Calculated properties

At the r2SCAN meta-GGA level, La3WO6(BO3) (P6_3, No. 173) shows a valence-band hole effective mass within the ab plane of 17 m_0 and an effective hole mass along the crystallographic c axis of 4.9 m_0.